DFT results

Mg$_{8}$Y$_{3}$ [R-3m, rhombohedral]; r²SCAN; avg. Bader vol. (Y): 25.4 Å^3; avg. Bader vol. (Mg): 24.0 Å^3
MgY [Cmmm, orthorhombic]; r²SCAN; avg. Bader vol. (Y): 26.4 Å^3; avg. Bader vol. (Mg): 28.2 Å^3
F$_{8}$In$_{2}$Ti [C2/m, monoclinic]; r2SCAN+U+rVV10; avg. Bader vol. (In): 16.0 Å^3; avg. Bader vol. (Ti): 6.5 Å^3; avg. Bader vol. (F): 15.2 Å^3
Ag$_{6}$CaMg [Pmm2, orthorhombic]; r²SCAN; avg. Bader vol. (Ca): 12.8 Å^3; avg. Bader vol. (Mg): 6.4 Å^3; avg. Bader vol. (Ag): 22.0 Å^3
B$_{2}$MnO$_{6}$Sn$_{2}$ [C2/m, monoclinic]; r2SCAN+U+rVV10; avg. Bader vol. (Mn): 10.1 Å^3; avg. Bader vol. (Sn): 23.0 Å^3; avg. Bader vol. (B): 1.6 Å^3; avg. Bader vol. (O): 14.2 Å^3
tellurium disulfide [Pbcn, orthorhombic]; r2SCAN+rVV10; avg. Bader vol. (Te): 22.7 Å^3; avg. Bader vol. (S): 31.3 Å^3
Co$_{5}$IrNi$_{4}$ [P1, triclinic]; r²SCAN; avg. Bader vol. (Co): 10.3 Å^3; avg. Bader vol. (Ni): 10.7 Å^3; avg. Bader vol. (Ir): 16.2 Å^3
Fe$_{2}$Ni$_{5}$ [C2/c, monoclinic]; r²SCAN; avg. Bader vol. (Fe): 10.4 Å^3; avg. Bader vol. (Ni): 11.2 Å^3
CuLa$_{6}$Se$_{5}$ [C2/m, monoclinic]; r2SCAN+rVV10; avg. Bader vol. (La): 23.8 Å^3; avg. Bader vol. (Cu): 31.7 Å^3; avg. Bader vol. (Se): 32.6 Å^3
As$_{2}$Ca$_{2}$InRh$_{5}$ [P4/mbm, tetragonal]; r²SCAN; avg. Bader vol. (Ca): 12.3 Å^3; avg. Bader vol. (Rh): 19.7 Å^3; avg. Bader vol. (In): 18.4 Å^3; avg. Bader vol. (As): 15.2 Å^3
Al$_{3}$La$_{3}$Zn [C2/m, monoclinic]; r²SCAN; avg. Bader vol. (La): 26.8 Å^3; avg. Bader vol. (Zn): 24.5 Å^3; avg. Bader vol. (Al): 27.4 Å^3
Nb3Fe8Pt [P3m1]; r²SCAN; avg. Bader vol. (Nb): 14.4 Å^3; avg. Bader vol. (Fe): 12.2 Å^3; avg. Bader vol. (Pt): 20.0 Å^3
AsNiTe [P2$_{1}$/c, monoclinic]; r²SCAN; avg. Bader vol. (Ni): 12.3 Å^3; avg. Bader vol. (As): 20.2 Å^3; avg. Bader vol. (Te): 25.9 Å^3
ordered Pd$_{2}$Sn$_{0.5}$Ge$_{0.5}$ [Pnma, orthorhombic]; r²SCAN; avg. Bader vol. (Pd): 16.9 Å^3; avg. Bader vol. (Sn): 16.6 Å^3; avg. Bader vol. (Ge): 12.6 Å^3
LaMgNbO$_{6}$Sr [I-4, tetragonal]; r²SCAN; avg. Bader vol. (Sr): 15.8 Å^3; avg. Bader vol. (La): 18.1 Å^3; avg. Bader vol. (Mg): 4.4 Å^3; avg. Bader vol. (Nb): 8.6 Å^3; avg. Bader vol. (O): 13.2 Å^3
Ruddlesden–Popper Li$_{2}$O$_{7}$SrTa$_{2}$ [I4/mmm, tetragonal]; r²SCAN; avg. Bader vol. (Li): 3.2 Å^3; avg. Bader vol. (Sr): 15.5 Å^3; avg. Bader vol. (Ta): 8.9 Å^3; avg. Bader vol. (O): 14.6 Å^3